Computed values

PBEsol ΔSCF on r2SCAN+rVV10 geometries predicts that an O atom (in C4H10AlO; bonded to C and Al) of reacted AlMe2(OiPr) (split into C4H10AlFO (with F from the slab, on F) and CH3 (on Si)) on β-Si3N4(0001) with 6.0 F and 6.0 NH per nm² (coverage 0.67 per nm²) (remark: its lab check passed, but had no case like this; other products may be lower) has a core-level O 1s binding energy (from the vacuum level of the adsorbate-free surface, calibrated to one measured line) of 536.14 eV.